Calculated properties

formula & symmetry & functional & mean electron effective mass [m_e] \\
\hline
Na$_3$Ba$_3$Sb$_2$Bi & P-62m, no. 189 & PBEsol & 0.16 \\
SrCa$_2$N$_2$ & P-3m1, no. 164 & r2SCAN+rVV10 & 0.28 \\